Simulation summary

Within DFT-r2SCAN, HfTi2Bi (space group P4/mmm) is found to have a real part of the dielectric function at 633 nm of 7.9 and an imaginary permittivity ε″ at 633 nm of 26.